Computed values

[r2SCAN+rVV10] In2Te3 (C2/m, monoclinic), NSP calculation: E_form = -0.38 eV per atom [experiment: In2Te3 (ZnS type, F-43m): formation enthalpy -199 kJ/mol, or -0.412 eV/atom (298 K)]
[r2SCAN meta-GGA] WMo2N (C2/m): E_form = -0.22 eV per atom
[r2SCAN+rVV10] CuAuTa2Se5 (P3m1, trigonal): E_form = -0.55 eV per atom
[r2SCAN meta-GGA] Ni2AlO4 (P4332): E_form = -1.86 eV per atom
[r2SCAN+U+rVV10] MoF4 (P21/c): E_form = -2.64 eV per atom
[r2SCAN meta-GGA] SrZr3CS5 (Cmc21): E_form = -1.68 eV per atom
[r2SCAN+rVV10] Bi14Fe12O39 (C2): E_form = -1.44 eV per atom
[r2SCAN meta-GGA] ZrMo2N4 (Pbcm, orthorhombic): E_form = -1.14 eV per atom
[r2SCAN meta-GGA] LaW2N3 (P4/mmm, tetragonal): E_form = -1.00 eV per atom
[r2SCAN+rVV10] CrFe3As3 (Cc, monoclinic): E_form = 0.05 eV per atom
[r2SCAN meta-GGA] Pt4O5 (P4_2/m, tetragonal): E_form = -0.52 eV per atom
[r2SCAN meta-GGA] PtInSi2 (P1): E_form = -0.32 eV per atom
[r2SCAN+rVV10] GaSi2Sb (Cc): E_form = 0.00 eV per atom
[r2SCAN+U] CsOs3W2O14 (R-3m): E_form = -1.61 eV per atom
[r2SCAN+rVV10] PdAs2S4 (C2/m, monoclinic): E_form = -0.19 eV per atom
[OFR2] Fe4Os (Fmmm, orthorhombic): E_form = 0.14 eV per atom